Computed values

- CuAg [P4/mmm]: EAM (force field) shear modulus (Hill average) 33.63 GPa, Young's modulus (Hill average) 92.07 GPa, elastic constant C11 175.4 GPa, elastic constant C12 75.95 GPa, elastic constant C13 107.7 GPa, elastic constant C33 124.8 GPa